Simulation summary

Compound & Space group & Case & Method & Remark & Result & expt. \\
\hline
C1 Ge2 Sn1 Ta2 & No. 119 & - & r2SCAN & - & crystal density 8.210 g cm⁻³; average nearest-neighbor distance ⟨dNN⟩ 2.350 angstrom; a-axis lattice constant 3.866 angstrom; c-axis length 17.26 angstrom; average distance from the Ta site to its 2 nearest neighbors 2.064 angstrom & - \\
HfV3N4 & Cmmm & - & PBE & doubtful & crystal density 8.338 g cm⁻³; average nearest-neighbor distance ⟨dNN⟩ 2.105 angstrom; a-axis lattice constant 5.980 angstrom; lattice parameter b 8.546 angstrom; c-axis length 3.019 angstrom; average distance from the V site to its 6 nearest neighbors 2.114 angstrom & - \\
Fe1 Pd6 Pt1 & No. 63 & - & PBEsol & - & crystal density 12.88 g cm⁻³; average nearest-neighbor distance ⟨dNN⟩ 2.696 angstrom; a-axis lattice constant 7.705 angstrom; lattice parameter b 10.91 angstrom; c-axis length 5.454 angstrom; average distance from the Pd site to its 12 nearest neighbors 2.727 angstrom & - \\
Al3 B3 N4 Sb2 & No. 38 & - & PBE+D3(BJ) & - & crystal density 3.546 g cm⁻³; average nearest-neighbor distance ⟨dNN⟩ 1.705 angstrom; a-axis lattice constant 6.442 angstrom; lattice parameter b 2.759 angstrom; c-axis length 21.76 angstrom; average Sb-site bond length (first coordination sphere) 2.298 angstrom & - \\
Sc1 Si4 Sn3 & No. 221 & -1.5% biaxial strain in the (001) plane & PBE & - & crystal density 4.896 g cm⁻³; average nearest-neighbor distance ⟨dNN⟩ 2.773 angstrom; minimum first-shell distance around Sc 2.773 angstrom; maximum first-shell bond length around scandium 2.831 angstrom; ε⊥ (normal to the (001) plane) 0.576 % & - \\
P2 Si1 Zn1 & No. 40 & - & PBE & - & crystal density 3.308 g cm⁻³; average nearest-neighbor distance ⟨dNN⟩ 2.271 angstrom; a-axis lattice constant 7.660 angstrom; lattice parameter b 7.649 angstrom; c-axis length 10.65 angstrom & P2 Si1 Zn1 (chalcopyrite, I-42d): density = 3.35 g/cm³ (pycnometric) \\
Fe1 La2 P2 Se1 & No. 187 & - & PBEsol & - & crystal density 4.413 g cm⁻³; average nearest-neighbor distance ⟨dNN⟩ 2.559 angstrom; a-axis lattice constant 4.370 angstrom; c-axis length 10.80 angstrom; average distance from the Fe site to its 2 nearest neighbors 2.173 angstrom & - \\
Ge1 P1 Ru4 & No. 99 & - & r2SCAN & - & crystal density 9.970 g cm⁻³; average nearest-neighbor distance ⟨dNN⟩ 2.323 angstrom; a-axis lattice constant 3.787 angstrom; c-axis length 5.897 angstrom; average distance from the Ge site to its 9 nearest neighbors 2.600 angstrom & - \\
As2 K2 Ti1 & No. 72 & - & PBE & - & crystal density 2.851 g cm⁻³; average nearest-neighbor distance ⟨dNN⟩ 2.847 angstrom; a-axis lattice constant 7.277 angstrom; lattice parameter b 13.49 angstrom; c-axis length 6.548 angstrom; average distance from the Ti site to its 4 nearest neighbors 2.487 angstrom & - \\
Ga1 In1 O3 & No. 161 & - & PBE & - & crystal density 6.705 g cm⁻³; average nearest-neighbor distance ⟨dNN⟩ 2.001 angstrom; a-axis lattice constant 5.330 angstrom; c-axis length 14.04 angstrom; average distance from the Ga site to its 6 nearest neighbors 2.057 angstrom & - \\
O6 Os1 Sr2 Zn1 & No. 123 & - & PBE & - & crystal density 6.697 g cm⁻³; average nearest-neighbor distance ⟨dNN⟩ 2.108 angstrom; a-axis lattice constant 5.798 angstrom; c-axis length 3.885 angstrom; average distance from the Zn site to its 6 nearest neighbors 2.101 angstrom & - \\
S3 Se1 W2 & No. 8 & - & PBE+D3(BJ) & - & crystal density 8.364 g cm⁻³; average nearest-neighbor distance ⟨dNN⟩ 2.426 angstrom; a-axis lattice constant 12.39 angstrom; lattice parameter b 3.187 angstrom; c-axis length 5.515 angstrom; conventional unit-cell parameter β 98.38 degrees & - \\